Computed values

Task: estimate the r2SCAN molecular dynamics result for the recoil ejection of AlCl2 from the surface of rearranged form of amorphous Al2O3 with OH, then modified (OH replaced by Cl: 5.4 per nm²) (kick along the outward normal to the group AlCl2 as a whole, which has 2 Al-O bonds to the surface and whose Al lies 1.77 Å below the highest atom, 1.11 nm² cell at 0 K, one trajectory after a recoil of 23.68 eV) (remark: a learned potential made the glass).
Answer: restoring force on the AlCl2 group at t = 7.9 fs 3.92 eV/Å, restoring force on the AlCl2 group at t = 15.9 fs 4.28 eV/Å, restoring force on the AlCl2 group at t = 24.04 fs 3.78 eV/Å, restoring force on the AlCl2 group at t = 32.35 fs 3.35 eV/Å, restoring force on the AlCl2 group at t = 40.85 fs 3.24 eV/Å and restoring force on the AlCl2 group at t = 51.08 fs 3.31 eV/Å